FePt3Ga [C2/c, No. 15] by r²SCAN => plasma frequency 4.81 eV, rms Fermi velocity 5.57 ×10⁵ m/s, resistivity times mean free path 14.1 ×10⁻¹⁶ Ω m², lowest plasma frequency 4.27 eV, highest plasma frequency 5.46 eV, resistivity times mean free path along best axis 11.2 ×10⁻¹⁶ Ω m²